Calculated properties

When ZrCo2In [Immm] is calculated with r²SCAN+rVV10, the density of states within about 0.4 eV of the Fermi level is 0.719 states/eV per atom, the spin polarisation near the Fermi level is -8.69 % and the largest spin moment on one atom is 0.900 μB.
When Ru4Cu3NiP4 [P-43m] is calculated with PBEsol (remark: doubtful), the density of states within about 0.4 eV of the Fermi level is 0.404 states/eV per atom.
When Si11C [P3m1] is calculated with optPBE-vdW, the density of states within about 0.4 eV of the Fermi level is 0.068 states/eV per atom.
When NbCu [P2/m] is calculated with HSE06, the density of states within about 0.4 eV of the Fermi level is 0.654 states/eV per atom.
When Y6InAgZn4 [I4/mmm] is calculated with r²SCAN-L, the density of states within about 0.4 eV of the Fermi level is 0.804 states/eV per atom.
We ran HSE06 on FeCoGa2 [C2/m] (remark: doubtful: it relaxed to a cell whose proportions differ from the given one's by over 8%) and found that its density of states within about 0.4 eV of the Fermi level is 0.265 states/eV per atom, its spin polarisation near the Fermi level is -28.63 % and its largest spin moment on one atom is 2.786 μB.
When Fe2Ni4MgHgN2 [I4/mmm] is calculated with LDA, the density of states within about 0.4 eV of the Fermi level is 0.917 states/eV per atom, the spin polarisation near the Fermi level is -23.10 % and the largest spin moment on one atom is 1.802 μB.
When Sn [Cmce] is calculated with HSE06, the density of states within about 0.4 eV of the Fermi level is 0.415 states/eV per atom and the highest zone-centre vibration of the computed cell is 129.8 cm⁻¹.